DFT results

ordered AlP₀.₅As₀.₅ (P3m1), (112̄0) surface plane, 9.8 Å thick film | HSE06@PBE | ionization potential (IP): 6.0 eV
AgAuIn₂O₄ (P6̄m2), (112̄0) surface plane, 4.9 Å thick film | DFT-PBEsol | electron affinity: 4.6 eV
B₂NP (R3m), (112̄0) surface plane, 8.7 Å thick film | optB88-vdW (remark: doubtful: it includes the strain energy of another functional's geometry) | γ_surf: 0.7 J/m^2
C₃GeSi₄ (P4̄3m) | DFT-r2SCAN | mean atomic volume: 13 Å3/atom